DFT results

Calculations on a free-standing (100) slab, 1.18 nm thick, of cubic platinum (Pt) (space group #225) (6 atomic layers) with r²SCAN on rescaled PBEsol geometries yield a density of states at the Fermi level of 1.93 states/(eV atom). Calculations on vacancies created by randomly removing W atoms in tetragonal pentatungsten trisilicide (W5Si3) (space group #140) (6.2 per 100 lattice sites, or 10% of the W sites) with r²SCAN on PBEsol geometries yield a density of states at the Fermi level of 0.46 states/(eV atom).